Q: What does HSE give for MgSc<sub>2</sub>O<sub>4</sub> (space group Fd-3m, #227) (temperature: 300)?
A: The κ<sub>L</sub>,c (300 K, BTE, HSE06) is 23.15 W m-1 K-1.

Task: estimate the HSE result for Cd2SeS (space group I-42d) (temperature: 300).
Answer: κ<sub>L</sub>,c (300 K, BTE, HSE06) 10.79 W m-1 K-1

Q: What does HSE give for ScHO (space group F-43m, #216) (temperature: 300)?
A: The κ<sub>L</sub>,c (300 K, BTE, HSE06) is 23.70 W m-1 K-1.

Task: estimate the HSE result for AgGa<sub>2</sub>Si<sub>2</sub>AsP<sub>4</sub> (space group C2, #5) (temperature: 300, grain: 50).
Answer: κ<sub>L</sub>,c (300 K, BTE, HSE06) 12.98 W m-1 K-1 and bulk-normalised phonon thermal conductivity κ<sub>ph</sub>/κ<sub>ph</sub>,bulk at grain size d = 50 nm and T = 300 K (HSE06) 23 %

Q: What does HSE give for Ba4ZrN4 (space group P-1) (temperature: 300)?
A: The κ<sub>L</sub>,c (300 K, BTE, HSE06) is 1.08 W m-1 K-1.

Task: estimate the HSE result for Li<sub>2</sub>Ta<sub>2</sub>TeO<sub>9</sub> (space group R3c, #161) (temperature: 300).
Answer: κ<sub>L</sub>,c (300 K, BTE, HSE06) 7.22 W m-1 K-1

Q: What does HSE give for silver bismuth sulphide (space group C2/c, #15) (temperature: 300)?
A: The κ<sub>L</sub>,c (300 K, BTE, HSE06) is 0.69 W m-1 K-1.
Experiment gives AgBiS2 (phase not stated) a thermal conductivity of 0.68 W/(m K) (298 K, lattice part, n-type).

Task: estimate the HSE result for IrGeP (space group Pmn2<sub>1</sub>, #31) (temperature: 300).
Answer: κ<sub>L</sub>,c (300 K, BTE, HSE06) 36.57 W m-1 K-1